We ran r2SCAN+SOC on a neutral Ge vacancy (4-fold site) in Ba2Cu4SnGe3 (P-4m2) (30-atom cell) and found that its mean density of states in a window of roughly ±0.4 eV centred on EF is 0.495 states/eV per atom.
We ran r²SCAN on antiperovskite tetramanganese nitride and found that its mean density of states in a window of roughly ±0.4 eV centred on EF is 0.785 states/eV per atom, its spin polarization around the Fermi energy is -49.32 % and its max. atomic spin moment ms is 3.959 μB. Measurements on it find an ordered moment of 4 μB (for Mn, corner site, approximate).
We ran HSE06 on neutral O_{i} in Pt9CuSn2 (P4/mmm) (24-atom cell, μi = μi(pure element)) (remark: doubtful: it includes the strain energy of another functional's geometry) and found that its E_form is 1.9 eV.
We ran HISS on P_{O} in C-type gadolinium oxide (1 out of 24) and found that its calculated gap between the highest occupied and lowest unoccupied levels is 2.360 eV, its net spin magnetization integrated over the cell is 113 μB and its max. atomic spin moment ms is 6.936 μB.